Simulation summary

Compound	Symmetry	System	Theory	Result	experiment
cubic BeHg3Te4	P-43m, cubic	-	r2SCAN+rVV10	D_calc 7.46 g/cm3; decomposition energy ΔE_d (compound minus competing phases) 28 meV per atom; atomization energy per atom 2.22 eV atom⁻¹	-
monoclinic GaSb7P8O32	Cm, monoclinic	-	rev-vdW-DF2	E_f -1.96 eV atom⁻¹	-
Li2RhGa	F-43m	-	DFT (r2SCAN)	bulk elastic modulus 90 GPa	-
tetragonal MgLaSi	I4/mmm, tetragonal	-	DFT (r2SCAN)	shear modulus 42 GPa; E-modulus 102 GPa	-
Ag4CdGe2S7	Cc	-	r2SCANh	calculated E_g^dir 1.90 eV; D_calc 4.78 g/cm3; decomposition energy ΔE_d (compound minus competing phases) 4 meV per atom	-
Nb8Rh23Zn	P4/mmm	-	DFT (r2SCAN)	D_calc 11.40 g/cm3; decomposition energy ΔE_d (compound minus competing phases) 20 meV per atom; atomization energy per atom 6.13 eV atom⁻¹; density of states at the Fermi level 0.64 per eV per atom	-
FeB-type hafnium monosilicide (001)	Pnma, orthorhombic	-	DFT (r2SCAN)	γ_surf 1.99 J m-2	-
monoclinic Bi2O6S	C2/c, monoclinic	-	hybrid DFT (HSE06)	calculated E_gap 4.03 eV	-
orthorhombic IrZrSi	Pnma, orthorhombic	-	DFT (r2SCAN)	Wulff shape elongation 1.02; equilibrium crystal shape (ECS) flatness 1.05; fraction of the Wulff shape covered by the predominant {hkl} family 29 %; surface energy weighted by Wulff facet area fractions 2.208 J m-2; formation energy at a particle size of 5 nm -0.924 eV atom⁻¹; sphericity (Wulff construction) 0.96	-
orthorhombic Si2SeS	Pmc2_1, orthorhombic	-	r2SCAN+D4	calculated E_gap 0.13 eV	-
Sr2Cu2In	Immm	-	r2SCAN+rVV10	E_f -0.21 eV atom⁻¹	-
orthorhombic tin monoxide (001)	Cmce, orthorhombic	-	r2SCAN+rVV10	CBM depth below vacuum (semi-local functional) 3.58 eV; semilocal ionisation potential IP = E_vac − E_V 5.04 eV	SnO (P4/nmm): electron affinity = 3.8 eV (printed film about 4 nm thick, UPS), ionisation energy = 4.65 eV (film, p-type, measured in air, photoelectron spectroscopy in air)
Mg2MoO5	C2/m	-	DFT (r2SCAN)	shear modulus 31 GPa; E-modulus 78 GPa	-
β-AlPt (110)	-	-	DFT (r2SCAN)	γ_surf 1.08 J m-2	-
C15 Ni2Zr (100)	-	NM calculation	DFT (r2SCAN)	γ_surf 2.05 J m-2	-
hexagonal CoZr6Sb2 (11-20)	P-62m, hexagonal	NM calculation	DFT (r2SCAN)	γ_surf 1.57 J m-2	-